r2SCAN+rVV10 run on (211) NaCaP surface (space group No. 216) finished: surface energy γ = 0.91 J/m2
r2SCAN run on (101̄2) PrAuSi surface (space group No. 194) finished: surface energy γ = 1.10 J/m2
r2SCAN+rVV10 run on (111) RhPb surface (space group No. 221) finished: surface energy γ = 0.70 J/m2
PBE run on (010) LaRe₄Si₂ surface (space group No. 65) finished: surface energy γ = 1.40 J/m2
PBE run on Au (space group Fm-3m), (100) surface finished: surface energy γ = 0.88 J/m2; vs experimental value: Au (Fm-3m): mean surface energy = 1.35 J/m² (solid-vapor)
PBE run on (0001) Cs₂Li₂Pt₃Ga₄ surface (space group No. 164) finished: surface energy γ = 0.07 J/m2
r2SCAN run on (331) SrLuPd₂ surface (space group No. 225) finished: surface energy γ = 0.78 J/m2
r2SCAN run on (210) IrGa surface (space group No. 198) finished: surface energy γ = 1.78 J/m2
r2SCAN run on Y2Co (space group I4/mcm), (100) surface finished: surface energy γ = 0.92 J/m2
r2SCAN+rVV10 run on (001) KRu₂P₂ surface (space group No. 139) finished: surface energy γ = 0.55 J/m2
r2SCAN run on (110) CuAl₇As₈ surface (space group No. 216) finished: surface energy γ = 0.82 J/m2
r2SCAN run on (101) DyRuSi surface (space group No. 62) finished: surface energy γ = 1.30 J/m2
r2SCAN run on (130) CrB-type NiB surface, ISPIN = 1 finished: surface energy γ = 1.98 J/m2
r2SCAN+rVV10 run on LiPdTe (space group F-43m), (111) surface finished: surface energy γ = 0.76 J/m2
r2SCAN run on (101̄0) Tb₃CuSnS₇ surface (space group No. 173), alternate slab termination finished: surface energy γ = 0.63 J/m2
r2SCAN+rVV10 run on (021) BeInF₃ surface (space group No. 29) (remark: perhaps lowered by a distortion) finished: surface energy γ = 0.26 J/m2
r2SCAN run on (101̄0) LaNiAl surface (space group No. 189), ISPIN = 1 finished: surface energy γ = 1.17 J/m2
r2SCAN run on rhombohedral LaGaO3 (space group R-3c), (12-32) surface finished: surface energy γ = 1.24 J/m2
r2SCAN run on (001) ordered Ba₀.₅Ca₀.₅Pt surface (space group No. 59) finished: surface energy γ = 0.29 J/m2
PBE run on (111) BaLaAu₂ surface (space group No. 225) finished: surface energy γ = 0.52 J/m2
r2SCAN run on (022̄1) Re₄As₆Se₃ surface (space group No. 160) finished: surface energy γ = 1.03 J/m2
r2SCAN+rVV10 run on BaPbTi2O6 (space group Amm2), (100) surface finished: surface energy γ = 1.16 J/m2
r2SCAN+rVV10 run on (102) ordered Cd₀.₅Zn₀.₅O surface (space group No. 122) finished: surface energy γ = 1.19 J/m2
r2SCAN run on (0001) YSF surface (space group No. 166) finished: surface energy γ = 0.87 J/m2